Compound & Symmetry & System & Functional & Remark & Result \\
\hline
gaseous HfCp2Me2 & - & name: bis(cyclopentadienyl)dimethylhafnium & ωB97M-V without VV10//ωB97X-D3(BJ) & - & dipole moment μ 2.12 D \\
gaseous AlH3⁻ & - & doublet, anion of: aluminium trihydride & ωB97X-D3(BJ) & - & zero point energy (ZPE) 0.450 eV \\
amorphous HfAl2O5 & - & one H2O molecule, at one cell's lowest site, centred 1.98 Å from the nearest atom of the undisturbed glass, closest contact H to O 1.50 Å & PBE0-D3(BJ) on r2SCAN+rVV10 geometries & not checked against measurements; a learned potential made the glass; for the intact gas, which may also react with the glass & E(host + dissolved gas) − E(host) − E(free gas) -0.91 eV \\
(101) surface of α-cristobalite SiO2 with a single-silanol density of 4.9 nm⁻² & - & etch step (*O)3SiF + H2(g) → (*O)2SiHF + *OH (H2 breaking the Si-O back bond), 1.63 nm² cell & r2SCAN+rVV10 & this method missed its lab check on barriers & intrinsic activation barrier (referenced to the adsorbed reactants) 2.52 eV; relative TS energy (separated reactants = 0) 2.45 eV; energy barrier for the reverse reaction 1.03 eV \\
bare, unpassivated (110) RuAl & - & surface Al atom (bonded to 6 Ru and 3 Al, and to O of the adsorbate; 0.1 Å above the adsorbate-free surface's top heavy atom) beside intact adsorbed COS, coverage 1.00 per nm² & r2SCAN ΔSCF on r2SCAN+rVV10 geometries & its lab check passed, but had no case like this; at best metastable, as a reacted form is lower & Al 2p3/2 binding energy shift relative to the substrate peak 0.80 eV; Al 2p3/2 XPS shift due to initial-state effects, measured from the substrate's own peak 0.81 eV; ΔBE_final(Al 2p3/2) vs. substrate peak -0.01 eV \\
In-Zn-O in the amorphous phase (In:Zn at. ratio 5:1) & - & O atom (bonded to 4 In; 2.85 Å from the defect) at interstitial H (charge -1; as H on metal; nearest metals In at 1.9 Å, In at 1.9 Å, Zn at 2.8 Å, Zn at 2.9 Å and In at 3.1 Å) & r2SCAN meta-GGA & not checked against measurements; a learned potential made the glass; usually not the lowest form at this charge; includes a lasting rearrangement of the glass; without the cell's charged background, about 0.2 eV higher per unit of positive charge; with the core hole its sign may differ & initial-state oxygen 1s core-electron binding energy minus its mean value in the film without defects 0.40 eV; O 1s binding energy shift in the initial-state approximation, relative to the same atom without the defect -0.29 eV \\
IGZO & #10 & P(O), with its cations ordered, on the O site with 3 In + 1 Zn neighbours at a mean 2.12 Å, net spin 0 μB at charge +7 and 1 μB at charge +6, in a metastable form at charge +6 & r2SCAN meta-GGA & it has rearranged away from the named sites; one charge is never the lowest (negative U); an unsure charge correction & ΔQ in the one-dimensional configuration coordinate diagram (+7/+6) 4.80 amu^½ Å; ΔR_max between charge states +7 and +6 0.33 angstrom \\
In-Zn-O in the amorphous phase (In:Zn at. ratio 1:2) & - & O atom (bonded to 3 In and 1 Zn; 2.42 Å from the defect) at an O vacancy (charge 0; the missing O was bonded to 2 In and 2 Zn; nearest metals In at 1.5 Å, Zn at 1.9 Å, In at 2.6 Å, Zn at 3.0 Å and Zn at 3.0 Å) & r2SCAN meta-GGA & such values missed their lab check; a learned potential made the glass; the sign means little, as η is near 1 & oxygen-17 quadrupolar coupling C_Q 2.52 MHz; quadrupolar asymmetry 0.95 \\
gaseous Mo(NtBu)Cl2 & - & name: (tert-butylimido)dichloromolybdenum & ωB97M-V//ωB97X-D3(BJ) & - & spin multiplicity of the lowest electronic state 3 \\
aqueous conversion of [MgCl(OH)(H2O)4] (octahedral, singlet) to [MgCl(OH)(H2O)2] (tetrahedral, singlet) & - & balanced by liquid water & PBE0-D3(BJ)/SMD//B3LYP-D4 with no outer waters & not checked against measurements & ΔG° at 25 °C -1.1 kJ/mol \\
the gas-phase dissociation CH2FCH2 → C2H4 + F & - & parent molecule: 2-fluoroethyl radical & PBE0-D3(BJ)//ωB97X-D3(BJ) & not checked against measurements & bond dissociation energy at 0 K 2.15 eV \\
one V atom on free-standing nanoporous graphene with a pore made by removing one carbon hexagon, its 6 rim atoms replaced by N & - & - & r2SCAN+rVV10 & this method missed its lab check & E_sheet + E_free atom − E_sheet+atom at the most stable site 5.96 eV; energy at the most stable site relative to bulk V -1.04 eV; most favorable site energy, adatom on the perfect sheet as reference -4.87 eV \\